Computed values

A Sc-for-Hf substitution (Sc_Hf) in polar orthorhombic HfO2 [Pca2_1] (spin-polarized, total moment 2 μB at charge state +1 and 1 μB at charge state 0) was studied in r2SCAN + one-dimensional multiphonon theory with HSE06 coupling (remark: the same atoms are lower as another defect; one charge would lose its carrier to a band; from an extrapolated curve; such values missed their lab check badly, and real capture can be far faster), where its direct multiphonon capture cross-section at 300 K (hole capture at charge 0) equals 4.7e-18 cm².
Within r2SCAN+rVV10, a 6-atom Nb cluster on Si(111), with one CH3 on each top Si atom (lowest form found, unreacted with the surface) (remark: this method missed its lab check; may include a change of the surface itself; rests on an intact structure that is metastable against reacting with the surface) is found to have an energy per atom relative to the bulk metal of 2.90 eV, a binding energy per atom against free atoms (positive if bound) of 3.86 eV, an energy to split into adsorbed clusters of 4 and 2 atoms of 5.96 eV and an energy to split into adsorbed clusters of 3 and 3 atoms of 6.50 eV.
Within DFT (r2SCAN), a defect pair of the H interstitial and the H interstitial (H_i–H_i) in beta-N4Si3 (spin-polarized, total moment 0 μB at charge state +2 and 1 μB at charge state +1) (remark: one charge is never the lowest (negative U); the pair isn't bound at some charges; one vibration describes it poorly; such values missed their lab check) is found to have a Huang Rhys factor (charge +2, from the geometry of charge +1) of 30, an effective phonon energy (charge +2, along the +2/+1 configuration coordinate) of 134 meV and an effective phonon energy (charge +1, along the +2/+1 configuration coordinate) of 76 meV.
Within r2SCAN+rVV10, polar orthorhombic (Pca21) ZrO2 ((101) film at -2% biaxial strain, uniform polarization reversal with oxygen crossing the cation planes, through Pbcm) is found to have a mean travel of the anions relative to the cations of 0.659 Å and an effective charge of an anion over its travel of -2.01 e.
Within optB88-vdW on rev-vdW-DF2 geometries, an ordered monolayer of the carboxylic acid C11H5F17O2 (R-COOH → RCOO* + ½ H2, R = 1H,1H,2H,2H-perfluorodecyl) on clean Pd(111) single-crystal surface (molecular coverage 3.05 nm⁻², 1 per periodic cell) (remark: not checked against measurements; r2SCAN+rVV10's magnetism here may be an artefact; noisy by about 0.05 eV) is found to have a work function of the uncoated surface of 5.59 eV.
the reaction Ru(C2H5)Cp(CO)* → Ru(C2H5)(Cp)* + CO* on Ru(10-15) was studied in optB88-vdW//rev-vdW-DF2 (remark: the same calculation in rev-vdW-DF2 missed its lab check; an adsorbate's ring lies on the surface, and has nearly left its metal), where its activation barrier from the adsorbed reactant equals 0.08 eV.
Within harmonic transition-state theory on RPBE//rev-vdW-DF2, the reaction cyclo[C(CC)CHCHCHCH]* → CHCHCHCHCCC* on Mo(110) precovered with 10.7 O per nm² (slab area 1.12 × 10⁻¹⁴ cm² per cell) (remark: the layer rearranges into a higher form than its reference, and a lower one may exist; the layer has a lower arrangement that the search missed; the barrier may be far too high, as the path may not begin at the reactant's lowest pose) is found to have a log10 of the forward rate constant in s⁻¹ (200 °C) of -2.7, a log10 of the forward rate constant in s⁻¹ (300 °C) of 0.1, a log10 of the forward rate constant in s⁻¹ (400 °C) of 2.1 and a log10 of the backward rate constant in s⁻¹ (300 °C) of 4.1.
Within r2SCAN+rVV10, the reaction O-AlMe(OiPr)* + OH → O-AlMe(OCMe2)* + H2O (hydrogen abstraction by a radical; following O-H* + AlMe2(OiPr) → O-AlMe(OiPr)* + CH4; the grafted Al is bonded to one O and one OH of the surface) on α-cristobalite SiO2(101) slab with 4.9 single Si–OH groups per square nanometer of surface (simulation box cross-sectional area: 1.63 nm2) is found to have a zero-point correction to the reaction energy (from the separated reactants to the separated products) of -0.04 eV.
Within r2SCAN + T-matrix, Pb on Ga's site in wurtzite GaN [P63mc] (charge -1) (remark: not checked against measurements; the defect's scattering is probably a little low; a charged defect's resonance can depend on the cell's size) is found to have a lowest resonant phonon-scattering frequency (sharp or broad, from the scattering phase shifts) of 2.1 THz.
A Ga atom (bonded to 4 O; 3.55 Å from the defect) at an O vacancy holding two H (charge +2; as one H on metal and a hydroxyl; the missing O was bonded to 1 In, 1 Ga and 2 Zn; nearest metals Zn at 1.9 Å, Zn at 2.0 Å, Ga at 2.2 Å, In at 2.4 Å and Ga at 3.5 Å) in amorphous In-Ga-Zn oxide (In:Ga:Zn = 1:4:1) was studied in HSE06 on r2SCAN geometries (remark: such values missed their lab check; a learned potential made the glass; the structure isn't a minimum in HSE06), where its quadrupole coupling C_Q of ⁷¹Ga equals 25.4 MHz.
Within PBEsol (partly with r2SCAN force constants) + T-matrix and Boltzmann transport, the Si interstitial (Si_i) in monoclinic Ga2O3 (BTE-RTA, T = 300 K, q = +4, n_def = 1e20 cm⁻³, carrier-phonon scattering not included) (remark: the same calculation in r2SCAN missed its lab check on dopants that give free carriers; the defect's scattering is probably a little low; rough, as a distortion around the defect is nearly unstable) is found to have a phonon frequency (below which 50% of the heat is carried) of 2.1 THz and a phonon mean free path (below which 50% of the heat is carried) of 30 nm.
Within LAK on r2SCAN geometries, Zn2SnO4 (P4122):Ge_Zn 6.25%, 1.5×10²¹ cm⁻³ (uncharged dopants in a regular array, each next to 4 oxygen atoms, r2SCAN lattice as before doping, point symmetry 2 at the dopant, SOC ignored) (remark: not checked against measurements; another form is close in energy, and other methods may prefer it) is found to have a shift of the valence band edge on doping (aligned at the host's cores) of -0.025 eV, a spectral weight kept by the valence band edge of 97 % and a share of the valence band edge on Ge of 0.1 %.
Within r2SCAN+rVV10, a freestanding Hf0.5Zr0.5O2 membrane with (011) faces and 8 cation layers, derived from the polar oIII polymorph (Pca2_1) (polar axis along c, alternating Hf and Zr planes, 1 OH⁻ adsorbed on the positive surface and 1 H⁺ on the negative surface per 37 Å² cell) (remark: not checked against measurements; the bare film is only metastable; sensitive to the arrangement of H) is found to have a change in ionisation energy from the bare film (from the bulk band edge, mean of both faces) of 0.52 eV.
An O atom (bonded to 1 In, 1 Ga and 1 Zn; 2.67 Å from the defect) at an O vacancy holding one H (charge +1; as H on metal; the missing O was bonded to 1 In, 2 Ga and 1 Zn; nearest metals Ga at 1.8 Å, Zn at 2.2 Å, In at 2.4 Å, Ga at 3.1 Å and Zn at 3.5 Å) in non-crystalline In–Ga–Zn oxide with [In]:[Ga]:[Zn] = 2:3:1 was studied in DFT (r2SCAN) (remark: not checked against measurements; a learned potential made the glass; includes a lasting rearrangement of the glass; without the cell's charged background, about 0.2 eV higher per unit of positive charge; with the core hole its sign may differ), where its initial-state O 1s binding-energy shift (relative to its element's mean in the defect-free film) equals 0.01 eV and its initial-state O 1s binding-energy shift (relative to the same atom without the defect) equals 0.06 eV.
An O atom (neighbours In at 2.09 Å (which has 4 O), In at 2.11 Å (6 O), In at 2.29 Å (5 O), In at 2.49 Å (7 O); 2.86 Å from the defect) at an O vacancy holding two H (charge 0; as two H on metals; the missing O was bonded to 2 In and 2 Ga; nearest metals In at 1.9 Å, Ga at 2.1 Å, In at 2.1 Å, Ga at 2.9 Å and Ga at 3.4 Å) in amorphous oxide of In and Ga in the atomic ratio 2:1 was studied in LAK on r2SCAN geometries (remark: such values missed their lab check; a learned potential made the glass; includes a lasting rearrangement of the glass), where its quadrupole coupling C_Q of ¹⁷O equals 1.98 MHz and its field-gradient asymmetry η equals 0.12.
a single Al adatom on bare rutile TiO2(110) was studied in r2SCAN+rVV10 (remark: this method missed its lab check on metal adatoms; the program warned about an electronic state; may depend on the cell and k-mesh; depends on the slab's thickness; one such structure, met by chance), where its adsorption energy from the free atom, once it has entered or rearranged the surface equals -5.318 eV.
Within r2SCAN ΔSCF, a defect pair of a B-for-Mg substitution and a B-for-Mg substitution (B_Mg–B_Mg) in B1 MgO (charge 0, atom: O with 1 B at 1.49 Å and 4 Mg at 1.98 to 2.29 Å, 1.5 Å from the defect) (remark: such values missed their lab check) is found to have a core-level O 1s binding-energy shift (relative to the perfect crystal) of 0.66 eV, an initial-state part of the O 1s shift (relative to the perfect crystal) of 0.52 eV and a final-state (screening) part of the O 1s shift (relative to the perfect crystal) of 0.14 eV.
Within TASK, In_Hf defect near the interface between amorphous HfO2 and the amorphous In3GaZn2O8 beneath it (distance to interface 2 = 5.6 Å, in a-HfO2, O coordination number 6) (remark: one site in one model; a metastable level in HSE06; the same calculation in HSE06 missed its lab check) is found to have a transition level above valence band of amorphous In3GaZn2O8 (0/-1) of 0.15 eV.
the second transition state in the aqueous cleavage of the Si-Si bond of Si(OH)2-Si on an edge of a ten-atom cage cut from silicon and capped with H, as on a (100) face (a cluster model of silicon) by OH⁻ with N(CH3)4⁺ (3 further explicit waters, etchant at 1 mol/L, its parts already together, associative path; at this point: Si-Si breaks) was studied in B3LYP-D4/C-PCM, where its Si-Si distance (bond to the leaving group) equals 2.724 Å and its magnitude of the imaginary frequency equals 118 cm-1.
An O atom (bonded to 4 Zn; 3.53 Å from the defect) at an O vacancy (charge +2; the missing O was bonded to 4 Zn; nearest metals Zn at 1.9 Å, Zn at 2.0 Å, Zn at 2.1 Å, Zn at 2.9 Å and Zn at 3.3 Å) in amorphous oxide of In and Zn in the atomic ratio 1:5 was studied in DFT (r2SCAN) (remark: not checked against measurements; a learned potential made the glass; without the cell's charged background, about 0.2 eV higher per unit of positive charge; with the core hole its sign may differ), where its initial-state O 1s binding-energy shift (relative to its element's mean in the defect-free film) equals -0.18 eV and its initial-state O 1s binding-energy shift (relative to the same atom without the defect) equals -0.24 eV.
A N-for-S substitution (N_S) in zinc-blende SZn was studied in r2SCAN with HSE06 band edges (remark: a further charge may be stable; this method missed its lab check), where its highest stable charge equals 0.00 e and its lowest stable charge equals -1 e.
A hydroxyl's O at interstitial H (charge +1) in non-crystalline In–Ga–Zn oxide with [In]:[Ga]:[Zn] = 2:1:2 was studied in HSE06 ΔSCF on r2SCAN geometries (remark: a learned potential made the glass; without the cell's charged background, about 0.2 eV higher per unit of positive charge; some sites aren't minima in HSE06; some sites include a lasting rearrangement of the glass), where its core-level O 1s binding-energy shift (relative to its element's mean in the defect-free film, mean over 28 sites) equals 1.45 eV, its core-level O 1s binding-energy shift (relative to its element's mean in the defect-free film, lowest of 28 sites) equals 0.79 eV, its core-level O 1s binding-energy shift (relative to its element's mean in the defect-free film, highest of 28 sites) equals 2.48 eV, its core-level O 1s binding-energy shift (relative to its element's mean in the defect-free film, mean over the 4 sites where it's bonded to 2 In) equals 1.13 eV, its core-level O 1s binding-energy shift (relative to its element's mean in the defect-free film, mean over the 3 sites where it's bonded to 2 In and 1 Ga) equals 1.32 eV and its core-level O 1s binding-energy shift (relative to its element's mean in the defect-free film, mean over the 6 sites where it's bonded to 2 In and 1 Zn) equals 1.31 eV.
The Cr interstitial (Cr_i) in ordered AlSb0.5As0.5 [P-4m2] (alloy with ordered site occupancies) was studied in hybrid DFT (HSE06) (remark: a lower state may be missing; a charge may not be stable; this method missed its lab check on levels), where its zero phonon line (electron capture at charge +2) equals 1.14 eV, its relaxation energy (electron capture at charge +2) equals 0.14 eV, its mean phonon energy (electron capture at charge +2) equals 31 meV, its lower bound on the Huang Rhys factor (electron capture at charge +2) equals 4.6, its classical barrier to nonradiative capture (electron capture at charge +2) equals 1.81 eV and its emission peak if radiative (electron capture at charge +2) equals 1.01 eV.
Within harmonic transition-state theory on RPBE//rev-vdW-DF2, the dissociation of adsorbed SiH3Cl into adsorbed SiH2Cl and H on the Si-terminated C54-TiSi2(111) surface precovered with 1.7 C6H6/nm² (slab area 1.82 × 10⁻¹⁴ cm² per cell) is found to have a log10 of the backward rate constant in s⁻¹ (300 °C, per site at unit coverages) of 7.4 and a log10 of the reaction probability per collision from the gas (300 °C, if the layer doesn't block it) of -6.5.